DFT results

- rhombohedral Sn (R-3m): LDA density of states within about 0.2 eV of the Fermi level 0.550 states/eV per atom, mean Fermi velocity 12.56 10⁵ m/s